Simulation summary

## In3 Ir2 Rh1 Ti1 Zr2 [Amm2, #38]
DFT (LDA) results
remark: doubtful: it includes the strain energy of another functional's geometry
mixing energy relative to Zr3Ir2RhIn3 and Ti3Ir2RhIn3 in the P-62m structure: 13.47 meV per atom